DFT results

At the WC level, Cd4Se3Te (Cm) shows an orientationally averaged effective hole mass (harmonic average) of 0.131 m_0.
At the PBE level, Li16Sb2N8O (R-3) shows an orientationally averaged effective hole mass (harmonic average) of 0.832 m_0.
According to PBE, KAg2PS4 (I-42m) has an orientationally averaged effective hole mass (harmonic average) of 0.573 m_0.
At the PBE+D3(BJ) level, Mo2S3Se (P-3m1) shows an orientationally averaged effective hole mass (harmonic average) of 0.847 m_0.
According to r2SCAN, Ta2NbPO10 (Pm) has an orientationally averaged effective hole mass (harmonic average) of 1.852 m_0.
According to PBEsol, In2Te5 (diindium pentatelluride) (I4/m) has an orientationally averaged effective hole mass (harmonic average) of 0.291 m_0, a shear modulus (VRH average) of 15.26 GPa, a Young's modulus (Voigt–Reuss–Hill average) of 36.39 GPa, an elastic tensor component C11 of 42.36 GPa and an elastic tensor component C12 of 3.51 GPa.
According to PBE, Cd2NbO6Y (Cc) (remark: doubtful) has an orientationally averaged effective hole mass (harmonic average) of 3.323 m_0.
At the PBEsol level, ScBa2NbO6 (P4/mmm) (+3% biaxial strain in the (001) plane) (remark: doubtful) shows an orientationally averaged effective hole mass (harmonic average) of 1.579 m_0.
At the PBEsol level, ZrGeO4 (R-3m) (+1.2% shear strain between [1-100] and [0001]) (remark: doubtful) shows an orientationally averaged effective hole mass (harmonic average) of 2.537 m_0.
According to PBEsol, YTaO4 (yttrium orthotantalate) (P2_1) has an orientationally averaged effective hole mass (harmonic average) of 1.883 m_0.
According to LDA, a 2D sheet of MoS3 (molybdenum(VI) sulfide) has an orientationally averaged effective hole mass (harmonic average) of 1.460 m_0.
According to PBE, AlN4Sc3 (Pm) has an orientationally averaged effective hole mass (harmonic average) of 0.415 m_0.
According to r2SCAN, GeO6Sc2Ti (R3) (remark: doubtful) has an orientationally averaged effective hole mass (harmonic average) of 5.046 m_0.
At the PBE level, a 2D sheet of AlGaIn4Se3Te3 (-0.75% in-plane biaxial strain) shows an orientationally averaged effective hole mass (harmonic average) of 2.901 m_0, a ΔE vs. the undeformed cell of 0.862 meV/atom and a mean normal membrane stress (tension positive) of -0.504 N/m.
At the PBE level, BiCaMg2P (P3m1) (+3.6% biaxial strain parallel to (11-20)) (remark: doubtful: the gap is so narrow that the bands may be inverted) shows an orientationally averaged effective hole mass (harmonic average) of 0.169 m_0.
According to GLLB-SC, AsGa3PSb (Imm2) (under uniaxial strain of +2.4% in the [001] direction) has an orientationally averaged effective hole mass (harmonic average) of 0.098 m_0.
At the r2SCAN level, Hf3O8Ti (Cmmm) (remark: doubtful) shows an orientationally averaged effective hole mass (harmonic average) of 0.691 m_0.
According to r2SCAN, KO6ScTi2 (Amm2) (at 10 GPa) has an orientationally averaged effective hole mass (harmonic average) of 1.478 m_0.
According to GLLB-SC, alpha-Ga4GeO8 (C2/m) has an orientationally averaged effective hole mass (harmonic average) of 3.723 m_0.
According to PBE, MoS8W3 (Imm2) has an orientationally averaged effective hole mass (harmonic average) of 0.644 m_0.
At the PBE level, GaN5Sc4 (R-3m) shows an orientationally averaged effective hole mass (harmonic average) of 0.652 m_0.
According to PBEsol, InS3Sc (Cm) has an orientationally averaged effective hole mass (harmonic average) of 1.129 m_0.
At the LDA level, BaO6SnSrTi (Pmmm) (+1.2% biaxial strain parallel to (100)) shows an orientationally averaged effective hole mass (harmonic average) of 1.070 m_0, a ΔE vs. the undeformed cell of 3.914 meV/atom and an avg. in-plane stress (+ = tension) of 4.304 GPa.
At the PBE level, HfSnTi2O8 (P2) (remark: doubtful) shows an orientationally averaged effective hole mass (harmonic average) of 2.839 m_0.
At the vdW-DF-cx level, C2GeSi (P-6m2) shows an orientationally averaged effective hole mass (harmonic average) of 0.472 m_0.
At the PBE level, ZrSi2O6 (C2) shows an orientationally averaged effective hole mass (harmonic average) of 4.180 m_0.
At the PBEsol level, HfO2 (hafnium dioxide) (Pca2_1) (under uniaxial strain of +2% in the [100] direction) shows an orientationally averaged effective hole mass (harmonic average) of 2.119 m_0, a ΔE vs. the undeformed cell of 4.207 meV/atom and a uniaxial stress (tension positive) of 6.340 GPa.
According to PBE+D3, GeO4Si (P2_1/c) (under uniaxial strain of +0.75% in the [001] direction) has an orientationally averaged effective hole mass (harmonic average) of 1.335 m_0.
At the PBE level, GaAl3B2N6 (P3m1) shows an orientationally averaged effective hole mass (harmonic average) of 0.698 m_0.
According to RPBE, brookite titanium(IV) oxide (-0.5% biaxial strain parallel to (001)) has an orientationally averaged effective hole mass (harmonic average) of 1.482 m_0. Experimentally, unstrained TiO2 (anatase, I41/amd) has a hole mass of 0.8 m_e.
At the PBE level, B12PbSn (P4/mmm) (at 6 GPa) (remark: doubtful) shows an orientationally averaged effective hole mass (harmonic average) of 0.407 m_0.
According to optB88-vdW, GaIn4N6Y (Cm) (remark: doubtful) has an orientationally averaged effective hole mass (harmonic average) of 1.867 m_0.